DFT results

vacuum-separated ZrO2 (011) slab containing 8 cation planes and constructed from the non-centrosymmetric orthorhombic structure (space group Pca2_1), polar axis c, 1×2 cell, with 3 × (F⁻ added on the positive face and O replaced by F on the negative face) per 76 Å² cell
functional: r2SCAN+rVV10
remark: not checked against measurements; it may have no barrier to the lower form; only metastable
layer-averaged cation Bader charge (cation layer 7, numbered from the positive face of the polarisation): 2.68 e
layer-averaged cation Bader charge (cation layer 8, numbered from the positive face of the polarisation): 2.65 e

a free-standing (110) film of 7 cation layers cut from polar orthorhombic (Pca21) HfO2, polar axis c, bare
functional: r2SCAN+rVV10
remark: not checked against measurements
average Bader charge per cation in cation layer 7 from the higher-E_vac surface: 2.58 e

vacuum-separated Hf0.5Zr0.5O2 (011) slab containing 8 cation planes and constructed from the non-centrosymmetric orthorhombic structure (space group Pca2_1), polar axis c, Hf and Zr in alternate planes, with 3 × (O replaced by NH) on each face per 37 Å² cell
functional: r2SCAN+rVV10
remark: not checked against measurements; it may have no barrier to the lower form; only metastable
layer-averaged cation Bader charge (cation layer 7, numbered from the positive face of the polarisation): 2.62 e
layer-averaged cation Bader charge (cation layer 8, numbered from the positive face of the polarisation): 2.53 e